First-principles data

TaVWRu (P4mm), -1.5% uniaxial strain along [110]
functional: HSE06
density of states within about 0.2 eV of the Fermi energy: 0.268 states/eV per atom
average Fermi velocity: 4.293 10⁵ m/s
strain energy per atom: 3.417 meV per atom
stress along the uniaxial loading direction (positive for tension): -4.725 GPa

silver oxide (Ag2O3) (Fdd2, orthorhombic), ε_biax = -3% in the (100) plane, all other strains zero
functional: HSE06
lowest q = 0 optical phonon frequency ν_opt (minus sign if imaginary): 117.7 1/cm

InGaPAs (R3m, rhombohedral), -4.5% equibiaxial strain in (0001)
functional: rev-vdW-DF2
mean atomic volume: 23.1 Å³ per atom

MgCu2GeSe4 (I-42m, tetragonal)
functional: r²SCAN
mean atomic volume: 22.6 Å³ per atom

yttrium scandium carbide (Y4Sc2C3) (C2/m, monoclinic)
functional: HSE06
bulk modulus: 73 GPa

indium gallium aluminum nitride (InGaAl2N4) (Cm, monoclinic)
functional: PBEsol
mean atomic volume: 11.8 Å³ per atom

Rb2K2BeP2 (R3m)
functional: PBEsol
electron band mass: 0.29 m_0

La-Cu compound LaCu (R-3m, rhombohedral), at the lattice parameters of SrCu
functional: rSCAN
theoretical electronic band gap: 0.00 eV

Ba4PBiO (I4mm, tetragonal)
functional: r²SCAN
E_f: -1.70 eV per atom

strontium calcium chloride (Sr3CaCl8) (Pm-3m, cubic)
functional: mBEEF
electron band mass: 0.61 m_0

Ta-Nb-Mn compound TaNbMn (Imma, orthorhombic), at the lattice parameters of TaVMn
functional: LDA
theoretical electronic band gap: 0.00 eV

nickel tungsten oxide (NiWO4) (P2/c, monoclinic), +1.5% equibiaxial strain in (100)
functional: SevenNet-l3i5 (machine-learned potential)
remark: not the ground state
strain energy per atom: 3.473 meV per atom
average in-plane stress (σ_xx + σ_yy)/2 (tensile > 0): 3.299 GPa

Ba-Mg-Ga compound BaMgGa (P4/nmm, tetragonal)
functional: AM05
mean atomic volume: 29.8 Å³ per atom

GeTe2 (Pbcn, orthorhombic)
functional: vdW-DF3-opt2
remark: without LO-TO splitting
ω_max(Γ): 151 1/cm

V-Pd compound V5Pd (P4/mmm, tetragonal)
functional: HSE06
lowest q = 0 optical phonon frequency ν_opt (minus sign if imaginary): -60.28 1/cm

indium lithium iodide (In4LiI5) (R-3m, rhombohedral)
functional: HISS+SOC
theoretical E_g^dir: 1.949 eV
orientationally averaged effective hole mass (harmonic average): 0.282 m_0